HISS gives Rh in an interstitial position in monoclinic hafnium(IV) oxide (μ_tot(q = +1) = 0 μB, μ_tot(q = 0) = 1 μB) (remark: one charge is never the lowest (negative U)) an offset ΔQ of the potential energy curve minima for charge states +1 and 0 of 4.86 amu^½ Å and a ΔR_max between charge states +1 and 0 of 0.38 Å.